[r2SCAN meta-GGA] AgAlC6Cs2 (space group Imm2, No. 44): density = 2.92 g/cm³, energy above competing phases = 401 meV/atom, cohesive energy = 5.04 eV/atom